First-principles data

Q: What does BLYP give for an In dopant on a Ca site (In$_\text{Ca}$) (site 3 of 3) in breyite (CaSiO$_{3}$) (1 of 6 replaced) (remark: doubtful: it includes the strain energy of another functional's geometry)?
A: The substitution energy is 5.61 eV.

Task: estimate the PET-OMat-S (machine-learned potential) result for Ta6Ir5Ru3Al2 [I4mm].
Answer: formation energy -0.60 eV atom⁻¹

Q: What does vdW-DF-C09 give for a (110)-oriented tetragonal Ru$_{5}$TaSi$_{4}$ surface [P4/mmm] (6.2 Å thick film)?
A: The electron work function is 4.72 eV.

Q: What does HSE06 hybrid DFT give for Cd5B3O9Cl [Cm]?
A: The theoretical largest gap near E$_{F}$ is 3.476 eV and the theoretical energy gap between occupied and unoccupied states is 3.476 eV.

Q: What does GW (G0W0@r2SCAN) give for Ga3Al2As4Sb [C2]?
A: The theoretical band gap is 1.51 eV.

Q: What does r2SCAN meta-GGA give for the (001) surface of YPd4Sb2 [P42/mnm] (6.5 Å film)?
A: The specific surface energy is 1.19 J m⁻².

Q: What does DFT (PBEsol) give for a (100)-oriented tetragonal In$_{5}$Pt surface [I4/mcm] (10.5 Å thick film)?
A: The density of electronic states g(E) within roughly 0.2 eV on either side of the Fermi level is 0.519 states/eV per atom.

Q: What does r2SCAN+SOC give for In substituting for Mg (14-fold site) in Ca2Mg3Y [P4/mmm] (1 in 12)?
A: The density of electronic states g(E) within roughly 0.4 eV on either side of the Fermi level is 0.790 states/eV per atom.

Q: What does optB88-vdW give for a Bi dopant on a Sn site (Bi$_\text{Sn}$) (site 2 of 3) in monoclinic Sn$_{3}$Ge$_{4}$Se$_{2}$Te$_{5}$ [Cm] (1 of 9 replaced)?
A: The theoretical energy gap between occupied and unoccupied states is 0.000 eV.

Q: What does TASK give for orthorhombic AuRhTa$_{12}$Sb$_{2}$ [Pmm2]?
A: The density of electronic states g(E) within roughly 0.4 eV on either side of the Fermi level is 0.689 states/eV per atom.

Task: estimate the OFR2 result for a neutral Ta interstitial (Ta$_\text{i}$) in rhombohedral TaBSe [R$\bar{3}$m] (relative to the pure elements, supercell of 24 atoms) (remark: doubtful: it includes the strain energy of another functional's geometry).
Answer: E$_{form}$ 3.59 eV

Task: estimate the HSE12 result for the neutral Mo vacancy (V$_\text{Mo}$) (next to 4 Mo and 4 Ta) in tetragonal Mo$_{3}$Ta [P4/mmm] (32-atom supercell).
Answer: density of electronic states g(E) within roughly 0.4 eV on either side of the Fermi level 0.463 states/eV per atom

Q: What does HSE06 hybrid DFT give for a neutral As-on-Se antisite defect (As$_\text{Se}$) in a sheet of Te$_{2}$As$_{2}$Se (60-atom supercell) (remark: doubtful: the k-mesh, or the interpolation on it, may be too coarse)?
A: The electron work function is 5.38 eV.

Q: What does r2SCAN meta-GGA give for the (010) surface of Ag5Sn [C2/m] (8.8 Å film) (remark: doubtful)?
A: The electron work function is 3.92 eV.

Task: estimate the EAM (force field) result for a (0001)-oriented rhombohedral AlAg$_{6}$ surface [R$\bar{3}$] (7.0 Å thick film).
Answer: specific surface energy 0.93 J m⁻²

Task: estimate the MACE-MPA-0 (machine-learned potential) result for hexagonal Co$_{3}$Sc$_{2}$Si [P6$_{3}$/mmc].
Answer: formation energy -0.61 eV atom⁻¹

Q: What does DFT (PBEsol) give for a (001)-oriented cubic CuSrGe surface [P2$_{1}$3] (9.7 Å thick film)?
A: The density of electronic states g(E) within roughly 0.2 eV on either side of the Fermi level is 0.681 states/eV per atom.

Task: estimate the mBEEF result for Ti2B [C2/m].
Answer: formation energy -0.53 eV atom⁻¹

Q: What does MS1 give for triclinic Pb$_{2}$K$_{3}$Cl$_{8}$ [P$\bar{1}$] (remark: doubtful: it includes the strain energy of another functional's geometry)?
A: The formation energy is -1.46 eV atom⁻¹.

Q: What does r2SCAN+D3(BJ) give for the neutral Se vacancy (V$_\text{Se}$) (next to 1 Pd and 2 Sn) in monoclinic SnPdSe$_{4}$ [C2/m] (relative to the pure elements, supercell of 36 atoms)?
A: The E$_{form}$ is 1.54 eV.

Q: What does DFT (PBEsol) give for a neutral Si vacancy (site 3 of 5) in SnSi5C4Ge2 [Pm] (24-atom cell)?
A: The density of electronic states g(E) within roughly 0.4 eV on either side of the Fermi level is 0.124 states/eV per atom.

Task: estimate the HSE06 hybrid DFT result for an Al dopant on an In site (Al$_\text{In}$) in cubic InPt$_{4}$Sr [F$\bar{4}$3m] (1 of 4 replaced).
Answer: density of electronic states g(E) within roughly 0.4 eV on either side of the Fermi level 0.314 states/eV per atom

Q: What does SG4 give for monoclinic Sn$_{2}$Zn$_{2}$SiGeO$_{10}$ [C2]?
A: The excess enthalpy over a mechanical mixture of C2/c ZnSnGeO$_{5}$ and C2/c ZnSnSiO$_{5}$ is 3.229 meV per atom.

Task: estimate the M11-L result for the neutral W vacancy (V$_\text{W}$) in trigonal W$_{2}$NiCoP$_{4}$ [P$\bar{3}$m1] (32-atom supercell).
Answer: density of electronic states g(E) within roughly 0.4 eV on either side of the Fermi level 0.303 states/eV per atom

Q: What does r2SCAN+rVV10 give for the neutral Nb vacancy (V$_\text{Nb}$) in rhombohedral NbSrO$_{3}$ [R$\bar{3}$c] (40-atom supercell) (remark: doubtful)?
A: The density of electronic states g(E) within roughly 0.4 eV on either side of the Fermi level is 0.134 states/eV per atom.

Q: What does BEEF-vdW give for a Pb dopant on an Al site (Pb$_\text{Al}$) in rhombohedral AlGa$_{4}$AsSb$_{4}$ [R3m] (1 of 4 replaced)?
A: The density of electronic states g(E) within roughly 0.4 eV on either side of the Fermi level is 0.105 states/eV per atom.

Task: estimate the TM result for the (010) surface of CaZnAs [C2/m] (10.5 Å film).
Answer: ionisation energy 3.48 eV

Task: estimate the LAK result for Cd4Si3GeP4As4 [P1] (remark: doubtful: it includes the strain energy of another functional's geometry).
Answer: excess enthalpy over a mechanical mixture of Cc CdSiPAs and Cc CdGePAs 1.003 meV per atom

Task: estimate the r2SCAN meta-GGA result for a neutral Pt vacancy (13-fold site) in SrPt4B [P6/mmm] (36-atom cell).
Answer: density of electronic states g(E) within roughly 0.4 eV on either side of the Fermi level 0.440 states/eV per atom

Q: What does HSE06 hybrid DFT give for rhombohedral TaLaCa$_{2}$O$_{6}$ [R$\bar{3}$]?
A: The theoretical largest gap near E$_{F}$ is 5.376 eV and the theoretical energy gap between occupied and unoccupied states is 5.376 eV.

Task: estimate the HSE06 hybrid DFT result for a (001) thin film of AlPt$_{6}$Y$_{2}$ (≈12-Å-thick layer with the outermost Pt substituted by Au, indices in the ordered crystal's lattice basis).
Answer: theoretical band gap 0.00 eV

Q: What does DFT (PBEsol) give for Cu substituting for Ag (next to 12 Ag) in NiAg7 [Fm-3m] (1 in 28) (remark: doubtful)?
A: The density of electronic states g(E) within roughly 0.4 eV on either side of the Fermi level is 0.373 states/eV per atom.